First-principles data

crystal; system; theory; remark; core-level Hf 4f7/2 binding-energy shift (relative to the substrate's own line) [eV]
amorphous HfO2 surface at a coverage of 6.7 F atoms per nm²; "surface Hf atom (bonded to 6 O, and to Cl of the adsorbate; 3.9 Å below the adsorbate-free surface's top heavy atom) beside intact adsorbed ZrCl4, surface coverage 0.84 nm⁻²"; PBEsol ΔSCF on r2SCAN+rVV10 geometries; "its lab check passed, but had no case like this; one small patch, and a learned potential made the glass; the surface is metastable, as it has a lower form; a bond of the surface opens; less sure for a transition metal in a compound"; 0.51